Simulation summary

| Compound | Symmetry | lab value | Theory | Remark | Formation energy [eV per atom] |
|---|---|---|---|---|---|
| ZrNbSi4 | F222 | - | PET-OMat-S (machine-learned potential) | - | -0.53 |
| Ta2RuFe | P4/mmm | - | RPBE | doubtful: it includes the strain energy of another functional's geometry | -0.22 |
| LiFe6SnGe3 | R3m | - | DFT-PBE | - | -0.09 |
| H2O | P42nm | H2O (ice, P63/mmc): formation enthalpy = -292.72 kJ/mol (298 K) | MACE-MPA-0+D3(BJ) (machine-learned potential) | - | -1.20 |
| Zn6SSe3Te2 | P3m1 | - | DFT-PBE | - | -0.60 |
| ordered NaTa0.5Nb0.5O3 | R-3 | - | MACE-MPA-0+D3(BJ) (machine-learned potential) | - | -2.74 |
| CrFeCu4Ge2 | R-3m | - | PET-OMat-S (machine-learned potential) | - | 0.19 |
| Cu2PbGeSe4 | I-4 | - | DFT-PBEsol | - | -0.18 |
| wurtzite Si0.5Ge0.5 | - | - | DFT-PBE | - | 0.05 |
| ordered Hf0.5Zr0.25Ti0.25Se2 | P-42m | - | DFT-PBE | doubtful: it includes the strain energy of another functional's geometry | -0.96 |
| ordered Hf0.5Zr0.5O2 | Cmmm | - | vdW-DF-cx | doubtful: it includes the strain energy of another functional's geometry | -3.63 |
| full-Heusler TiRu2Al | - | - | SevenNet-l3i5 (machine-learned potential) | - | -0.78 |
| CdMg2Se3 | P-3m1 | - | DFT-PBE | - | -0.97 |
| Sr3TiFeO6 | R-3c | - | PBE+U | - | -3.01 |
| Ni2SO6 | P42/mnm | - | PBE+U | - | -1.05 |
| ordered ScGa0.5Al0.5S3 | Cm | - | SevenNet-l3i5+D3(BJ) (machine-learned potential) | - | -1.43 |